CdHg2Zn2Se5 (No. 119), +2% isotropic strain within the (001) plane by r²SCAN => energy relative to the unstrained structure 3.303 meV atom⁻¹, direction-averaged in-plane stress σip (positive for tension) 0.983 GPa